a free-standing (-111) film of 6 cation layers cut from monoclinic (P21/c) ZrO2, bare, doped with 2 Nd for Zr and 1 O vacancy per 44 Å² cell, dopants in the middle layers
functional: one-shot HSE06 on r2SCAN+rVV10 orbitals and geometries
remark: not checked against measurements; the k-mesh can miss a band edge; 4f levels left out
ionisation energy I measured to the upper of the slab's two vacuum levels: 7.57 eV
ionisation energy I measured to the lower of the slab's two vacuum levels: 7.29 eV
electron affinity (EA) at the higher-vacuum-level face: 2.82 eV
electron affinity (EA) on the lower-vacuum-level side: 2.53 eV
calculated bandgap (counting any surface states): 4.75 eV

a free-standing (101) film of 6 cation layers cut from anatase (I41/amd) TiO2, 2×1 cell, bare, doped with 1 Ba for Ti and 1 O vacancy per 39 Å² cell, dopants in the middle layers
functional: one-shot HSE06 on r2SCAN+rVV10 orbitals and geometries
remark: not checked against measurements; the k-mesh can miss a band edge
ionisation energy I measured to the upper of the slab's two vacuum levels: 8.42 eV
ionisation energy I measured to the lower of the slab's two vacuum levels: 8.01 eV

free-standing (100) slab of tetragonal (P42/nmc) Hf0.5Zr0.5O2 with 8 cation layers, 3.6 × 3.6 × 5.2 Å cell setting, Hf/Zr ordered in alternate layers, substitutional NH on 1 O site(s) per 37 Å² of each surface
functional: r2SCAN+rVV10
remark: the same calculation in HSE06 missed its lab check; it may have no barrier to the lower form; sensitive to the arrangement of H; only metastable; the k-mesh can miss a band edge
depth of the bulk valence band maximum below the average of the two surface vacuum levels: 6.58 eV

free-standing (111) slab of polar orthorhombic (Pca21) ZrO2 with 6 cation layers, polar axis c, with 1 × (OH⁻ added on the positive face and H⁺ added on the negative face), doped with 1 Ti for Zr per 46 Å² cell, dopants in the middle layers
functional: r2SCAN+rVV10
remark: not checked against measurements; sensitive to the arrangement of H; the k-mesh can miss a band edge
ionization energy I at the face with positive polarization charge: 6.54 eV
ionization energy (IE) at the face with negative polarization charge: 6.09 eV
electron affinity χ of the positively poled surface: 3.44 eV
EA (negative polar face): 2.99 eV
calculated bandgap (counting any surface states): 3.10 eV

unsupported (110) slab of rutile SnO2 (space group P42/mnm) containing 6 cation layers, (2×1) supercell, clean surfaces, 2 N_O + 1 V_O per 43 Å², dopants in the outermost cation layer
functional: r2SCAN+rVV10
remark: not checked against measurements; the k-mesh can miss a band edge
ionization energy of the surface near the dopants: 6.54 eV
ionization energy at the surface far from the dopants: 7.03 eV
electron affinity of the surface near the dopants: 5.97 eV
depth of the conduction band minimum below the vacuum level of the far face: 6.46 eV
calculated bandgap (counting any surface states): 0.57 eV

a free-standing (0001) film of 7 cation layers cut from α (corundum, R-3c) Al2O3, indexed on a 4.8 × 4.8 × 13.0 Å cell, 2×2 cell, bare, doped with 1 La for Al per 78 Å² cell, dopants in the outermost cation layer
functional: r2SCAN+rVV10
remark: not checked against measurements; the k-mesh can miss a band edge
ionization energy of the surface near the dopants: 5.01 eV
ionization energy at the surface far from the dopants: 6.45 eV

a free-standing (111) film of 6 cation layers cut from monoclinic (P21/c) HfO2, bare, doped with 2 Gd for Hf and 1 O vacancy per 49 Å² cell, dopants in the second cation layer
functional: one-shot HSE06 on r2SCAN+rVV10 orbitals and geometries
remark: not checked against measurements; the k-mesh can miss a band edge; 4f levels left out
ionization energy of the surface near the dopants: 7.10 eV
ionization energy at the surface far from the dopants: 7.93 eV
electron affinity of the surface near the dopants: 2.18 eV
depth of the conduction band minimum below the vacuum level of the far face: 3.01 eV
calculated bandgap (counting any surface states): 4.92 eV

free-standing brookite TiO2 nanosheet with (210) faces and 4 cation layers, orientation given for a 9.2 × 5.4 × 5.1 Å bulk cell, each surface carrying 7 adsorbed H2O per 73 Å²
functional: one-shot HSE06 on r2SCAN+rVV10 orbitals and geometries
remark: this method missed its lab check; some molecules are loosely bound and turn easily; sensitive to the arrangement of H; the k-mesh can miss a band edge
depth of the bulk valence band maximum below the average of the two surface vacuum levels: 7.44 eV

unsupported (10-10) nanosheet of 6 cation layers taken from the wurtzite polymorph of AlN (P6_3mc), bare 3×2 supercell of 92 Å² with 1 Ga substituting for Al, dopants in cation layer 2 from the surface
functional: r2SCAN+rVV10
remark: not checked against measurements; the k-mesh can miss a band edge
ionization energy of the surface near the dopants: 5.84 eV
ionization energy at the surface far from the dopants: 5.84 eV
electron affinity of the surface near the dopants: 2.65 eV
depth of the conduction band minimum below the vacuum level of the far face: 2.65 eV
calculated bandgap (counting any surface states): 3.19 eV

unsupported (10-10) nanosheet of 6 cation layers taken from the wurtzite polymorph of AlN (P6_3mc), 3x2 cell, bare film, La-doped at 1 Al sites, cell area 92 Å², dopants at the surface cation sites
functional: r2SCAN+rVV10
remark: not checked against measurements; the k-mesh can miss a band edge
ionization energy of the surface near the dopants: 4.71 eV
ionization energy at the surface far from the dopants: 5.81 eV
electron affinity of the surface near the dopants: 1.80 eV
depth of the conduction band minimum below the vacuum level of the far face: 2.90 eV
calculated bandgap (counting any surface states): 2.91 eV

free-standing (112) slab of tetragonal (P42/nmc) ZrO2 with 8 cation layers, hkl relative to a 3.6 Å × 3.6 Å × 5.2 Å cell, unpassivated
functional: r2SCAN+rVV10
remark: not checked against measurements; it may have no barrier to the lower form; only metastable; the k-mesh can miss a band edge
ionization energy averaged over both surfaces: 6.36 eV
mean electron affinity of the two faces: 2.38 eV

a free-standing (112) film of 7 cation layers cut from tetragonal (P42/nmc) HfO2, indexed on a 3.6 × 3.6 × 5.2 Å cell, bare
functional: HSE06 on r2SCAN+rVV10 geometries
remark: not checked against measurements; the k-mesh can miss a band edge
ionization energy averaged over both surfaces: 7.37 eV
mean electron affinity of the two faces: 1.90 eV

freestanding (110)-oriented film of rocksalt ZnO (Fm-3m, 10 cation layers thick), (2×2) surface cell of 51 Å², 5 H2O adsorbed per side
functional: one-shot HSE06 on r2SCAN+rVV10 orbitals and geometries
remark: this method missed its lab check; some molecules are loosely bound and turn easily; sensitive to the arrangement of H; the k-mesh can miss a band edge
depth of the bulk valence band maximum below the average of the two surface vacuum levels: 6.30 eV

a free-standing (100) film of 6 cation layers cut from polar orthorhombic (Pca21) Hf0.5Zr0.5O2, polar axis c, Hf and Zr in alternate planes, 1×2 cell, bare, doped with 2 Dy for Hf and 1 O vacancy per 51 Å² cell, dopants in the middle layers
functional: one-shot HSE06 on r2SCAN+rVV10 orbitals and geometries
remark: not checked against measurements; the doped film is only metastable; the k-mesh can miss a band edge; 4f levels left out
ionisation energy at the face with the higher vacuum level before doping: 8.19 eV
IP (face with the lower vacuum level prior to doping): 8.42 eV
electron affinity at the face with the higher vacuum level before doping: 2.93 eV
χ at the face whose vacuum level was lower before doping: 3.15 eV
calculated bandgap (counting any surface states): 5.27 eV

m-ZrO2 (-111) slab in vacuum (P21/c, 6 cation layers), 2 × H2O on each surface, 2 Gd replacing Zr with 1 O vacancy per 44 Å², dopants in the midplane layers
functional: r2SCAN+rVV10
remark: not checked against measurements; sensitive to the arrangement of H; the k-mesh can miss a band edge; 4f levels left out
ionisation energy I measured to the upper of the slab's two vacuum levels: 6.66 eV
ionisation energy I measured to the lower of the slab's two vacuum levels: 6.18 eV
electron affinity (EA) at the higher-vacuum-level face: 2.78 eV
electron affinity (EA) on the lower-vacuum-level side: 2.30 eV
calculated bandgap (counting any surface states): 3.88 eV

free-standing (100) slab of polar orthorhombic (Pca21) ZrO2 with 6 cation layers, c as the polar axis, adsorbate-free 1×2 supercell of area 51 Å² containing 1 Mg_Zr and 1 V_O, dopants in the second cation layer from the surface
functional: r2SCAN+rVV10
remark: not checked against measurements; the k-mesh can miss a band edge
ionization energy of the surface near the dopants: 7.78 eV
ionization energy at the surface far from the dopants: 7.59 eV
electron affinity of the surface near the dopants: 3.77 eV
depth of the conduction band minimum below the vacuum level of the far face: 3.58 eV
calculated bandgap (counting any surface states): 4.01 eV

a free-standing (001) film of 6 cation layers cut from monoclinic (P21/c) ZrO2, 2×1 cell, bare, doped with 1 Sn for Zr per 54 Å² cell, dopants in the outermost cation layer
functional: r2SCAN+rVV10
remark: not checked against measurements; the k-mesh can miss a band edge
ionization energy of the surface near the dopants: 8.30 eV
ionization energy at the surface far from the dopants: 8.03 eV
electron affinity of the surface near the dopants: 4.63 eV
depth of the conduction band minimum below the vacuum level of the far face: 4.36 eV
calculated bandgap (counting any surface states): 3.67 eV

a free-standing (001) film of 6 cation layers cut from antipolar orthorhombic (Pbca) ZrO2, indexed on a 10.1 × 5.3 × 5.1 Å cell, bare, doped with 1 Sr for Zr and 1 O vacancy per 53 Å² cell, dopants in the second cation layer
functional: r2SCAN+rVV10
remark: not checked against measurements; includes a lasting rearrangement of the host; the k-mesh can miss a band edge
ionization energy of the surface near the dopants: 8.31 eV
ionization energy at the surface far from the dopants: 6.36 eV
electron affinity of the surface near the dopants: 5.07 eV
depth of the conduction band minimum below the vacuum level of the far face: 3.12 eV
calculated bandgap (counting any surface states): 3.24 eV

free-standing (001) slab of polar orthorhombic (Pca21) ZrO2 with 6 cation layers, polar axis [001], (1×2) surface cell of 53 Å² with 2 × (OH⁻ adsorbed on the P+ surface, H⁺ on the P− surface) and 2 Dy_Zr + 1 V_O, dopants at the slab center
functional: r2SCAN+rVV10
remark: not checked against measurements; the doped film is only metastable; sensitive to the arrangement of H; the k-mesh can miss a band edge; 4f levels left out
ionization energy I at the face with positive polarization charge: 6.56 eV
ionization energy (IE) at the face with negative polarization charge: 7.06 eV
electron affinity χ of the positively poled surface: 2.57 eV
EA (negative polar face): 3.07 eV
calculated bandgap (counting any surface states): 3.99 eV

a free-standing (101) film of 6 cation layers cut from anatase (I41/amd) TiO2, 2×1 cell, bare, doped with 1 Al for Ti and 1 interstitial H per 39 Å² cell, dopants in the middle layers
functional: one-shot HSE06 on r2SCAN+rVV10 orbitals and geometries
remark: not checked against measurements; the k-mesh can miss a band edge
ionization energy averaged over both surfaces: 8.39 eV

a free-standing (100) film of 6 cation layers cut from polar orthorhombic (Pca21) Hf0.5Zr0.5O2, polar axis c, Hf and Zr in alternate planes, 1×2 cell, bare, doped with 1 Ca for Hf and 1 O vacancy per 51 Å² cell, dopants in the outermost cation layer at the face with the lower vacuum level before doping
functional: r2SCAN+rVV10
remark: not checked against measurements; the k-mesh can miss a band edge
ionisation energy at the face with the higher vacuum level before doping: 7.59 eV
IP (face with the lower vacuum level prior to doping): 6.71 eV
electron affinity at the face with the higher vacuum level before doping: 3.44 eV
χ at the face whose vacuum level was lower before doping: 2.57 eV
calculated bandgap (counting any surface states): 4.14 eV

m-HfO2 (-111) slab in vacuum (P21/c, 6 cation layers), with 2 H2O taken up on each face, doped with 1 Al for Hf and 1 interstitial H per 44 Å² cell, dopants in the outermost cation layer
functional: one-shot HSE06 on r2SCAN+rVV10 orbitals and geometries
remark: not checked against measurements; sensitive to the arrangement of H; the k-mesh can miss a band edge
ionization energy of the surface near the dopants: 6.84 eV
ionization energy at the surface far from the dopants: 7.02 eV
electron affinity of the surface near the dopants: 1.26 eV
depth of the conduction band minimum below the vacuum level of the far face: 1.44 eV
calculated bandgap (counting any surface states): 5.57 eV

a free-standing (001) film of 6 cation layers cut from monoclinic (P21/c) Hf0.5Zr0.5O2, Hf and Zr in alternate planes, 2×1 cell, bare, doped with 2 In for Hf and 1 O vacancy per 53 Å² cell, dopants in the middle layers
functional: r2SCAN+rVV10
remark: not checked against measurements; the k-mesh can miss a band edge
ionisation energy at the face with the higher vacuum level before doping: 7.50 eV
IP (face with the lower vacuum level prior to doping): 7.34 eV
electron affinity at the face with the higher vacuum level before doping: 4.16 eV
χ at the face whose vacuum level was lower before doping: 3.99 eV
calculated bandgap (counting any surface states): 3.35 eV

a free-standing (111) film of 6 cation layers cut from polar orthorhombic (Pca21) HfO2, polar axis c, with 1 × (OH⁻ added on the positive face and H⁺ added on the negative face), doped with 1 Ti for Hf per 45 Å² cell, dopants in the middle layers
functional: r2SCAN+rVV10
remark: not checked against measurements; sensitive to the arrangement of H; the k-mesh can miss a band edge
ionization energy I at the face with positive polarization charge: 6.52 eV
ionization energy (IE) at the face with negative polarization charge: 6.02 eV
electron affinity χ of the positively poled surface: 3.62 eV
EA (negative polar face): 3.12 eV
calculated bandgap (counting any surface states): 2.90 eV